{"compound": "AgCdCsS2", "space_group": "Cmme, No. 67", "method": "r²SCAN+rVV10", "crystal density [g/cm³]": 5.02, "energy above the lowest-energy combination of other phases [meV/atom]": -11, "crystal binding energy relative to isolated atoms [eV per atom]": 3.14}
{"compound": "KLiSeO4", "space_group": "Cc", "method": "DFT (r2SCAN)", "crystal density [g/cm³]": 2.97, "energy above the lowest-energy combination of other phases [meV/atom]": -10, "crystal binding energy relative to isolated atoms [eV per atom]": 3.90}
{"compound": "AsHfOs", "space_group": "P-62m, No. 189", "method": "DFT (r2SCAN)", "crystal density [g/cm³]": 15.11, "energy above the lowest-energy combination of other phases [meV/atom]": 147, "crystal binding energy relative to isolated atoms [eV per atom]": 6.40, "electronic DOS g(EF) [per eV per atom]": 0.62}
{"compound": "AlC2Sc2Ta", "space_group": "P63/mmc, No. 194", "method": "DFT (r2SCAN)", "crystal density [g/cm³]": 6.00, "energy above the lowest-energy combination of other phases [meV/atom]": 23, "crystal binding energy relative to isolated atoms [eV per atom]": 6.52, "electronic DOS g(EF) [per eV per atom]": 0.35}
{"compound": "zirconium nitride iodide (ZrNI)", "space_group": "Cc, No. 9", "method": "r²SCAN+rVV10", "crystal density [g/cm³]": 5.25, "crystal binding energy relative to isolated atoms [eV per atom]": 5.69, "measured": "ZrNI (FeOCl type, Pmmn): density = 5.31 g/cm³ (X-ray density, X-ray powder diffraction)"}
{"compound": "Ce2N2O", "space_group": "P-3m1, No. 164", "method": "DFT (r2SCAN)", "crystal density [g/cm³]": 7.36, "energy above the lowest-energy combination of other phases [meV/atom]": 8, "crystal binding energy relative to isolated atoms [eV per atom]": 6.30}
{"compound": "ordered Ba0.5Ca0.5TeS3", "space_group": "R3, No. 146", "method": "DFT (r2SCAN)", "crystal density [g/cm³]": 3.52, "energy above the lowest-energy combination of other phases [meV/atom]": 61, "crystal binding energy relative to isolated atoms [eV per atom]": 3.60}
{"compound": "BF7RbSb", "space_group": "P21, No. 4", "method": "DFT (r2SCAN)", "crystal density [g/cm³]": 2.98, "energy above the lowest-energy combination of other phases [meV/atom]": 51, "crystal binding energy relative to isolated atoms [eV per atom]": 4.46}
{"compound": "CuH4Ni3Sc", "space_group": "Cm, No. 8", "method": "DFT (r2SCAN)", "crystal density [g/cm³]": 6.57, "crystal binding energy relative to isolated atoms [eV per atom]": 3.68, "electronic DOS g(EF) [per eV per atom]": 0.113}
{"compound": "Ga3Pt2", "space_group": "P-3m1, No. 164", "method": "DFT (r2SCAN)", "crystal density [g/cm³]": 12.17, "energy above the lowest-energy combination of other phases [meV/atom]": 20, "crystal binding energy relative to isolated atoms [eV per atom]": 4.62, "electronic DOS g(EF) [per eV per atom]": 0.25}
{"compound": "HgV2O6", "space_group": "C2/m", "method": "r²SCAN+rVV10", "crystal density [g/cm³]": 6.11, "energy above the lowest-energy combination of other phases [meV/atom]": 6, "crystal binding energy relative to isolated atoms [eV per atom]": 5.17}
{"compound": "K5Na2Se", "space_group": "P-3m1, No. 164", "method": "DFT (r2SCAN)", "crystal density [g/cm³]": 1.16, "energy above the lowest-energy combination of other phases [meV/atom]": 107, "crystal binding energy relative to isolated atoms [eV per atom]": 1.50, "electronic DOS g(EF) [per eV per atom]": 0.50}